DFT results

formula	space group	case	functional	work function [eV]
PrVGe3	P63/mmc	(10-11) surface, ending in Ge over Pr	r2SCAN	3.69
La21Mn8Sn7C12	Fm-3m	(100) surface, ending in La5Sn5 over 2 C	r2SCAN	3.23
FePd7 (100)	Fm-3m	FePd3 termination above 4 Pd	r2SCAN	4.92
CmPt2 (100)	Fd-3m	Cm termination above 2 Pt	r2SCAN	3.20
L11 PtCu (0001)	R-3m	Pt termination above Cu	r2SCAN	5.70
SrNiRuO6 (021)	C2	O termination above 2 O	r2SCAN+U	6.44
ZrCu4Ag (110)	F-43m	2 Cu termination above ZrCu2Ag	r2SCAN	4.51
YRhGa (101)	Pnma	YRh termination above Y	r2SCAN	3.07
Chevrel-phase KMo6S8 (01-12)	-	a half layer of S termination above Mo	r2SCAN	5.14
Fe5B6	Cmmm	(001) surface, ending in half a plane of Fe2B4 over Fe3B2	r2SCAN	4.77
Mg2TiIr5B2 (210)	P4/mbm	Mg termination above Mg and TiIr3	r2SCAN	4.10
CuPt-type PtAg (10-11)	-	a half layer of Pt termination above Ag	r2SCAN	4.92